## Ti2SiGe [#10], ε_biax = -1.5% in the (001) plane
PBEsol results
distance from Si to its farthest first-shell neighbor: 2.855 Å
lattice strain Δd/d_0 of the (001) planes: 1.317 %

## GeSi2O6 [#5], uniaxial strain ε = +0.8% along [001]
PBEsol results
distance from Si to its farthest first-shell neighbor: 1.642 Å
average lateral strain: -0.184 %

## Si5C4Ge [#44]
r2SCAN results
distance from Si to its farthest first-shell neighbor: 1.949 Å

## PdPt3Ni4Si8 [#6], at 10 gigapascals
PBEsol results
distance from Si to its farthest first-shell neighbor: 2.778 Å
volume change: -4.702 %

## GeSiO4 [P21], at 3 GPa
PBEsol results
distance from Si to its farthest first-shell neighbor: 1.632 Å
volume change: -13.09 %

## FeCrSi2 [P21], +1.5% uniaxial strain along [100]
PBEsol results
distance from Si to its farthest first-shell neighbor: 2.913 Å
average lateral strain: -0.408 %

## TiPt3Si4 [#6], ε_biax = -0.75% in the (001) plane
r2SCAN results
distance from Si to its farthest first-shell neighbor: 2.774 Å
lattice strain Δd/d_0 of the (001) planes: 0.790 %

## Ta2NbSi6 [#21], ε_biax = -1% in the (001) plane
r2SCAN results
distance from Si to its farthest first-shell neighbor: 2.810 Å
lattice strain Δd/d_0 of the (001) planes: 0.354 %